Computed values

TiH2 (titanium hydride) (#136) / WC (remark: doubtful: it includes the strain energy of another functional's geometry) / E − E_fluorite: 240.1 meV/atom